BaTa5Ni3 [C2/m] by the learned potential PET-OMat, at its own relaxed structure and not DFT's => formation energy in a learned potential, at its own relaxed structures -0.193 eV per atom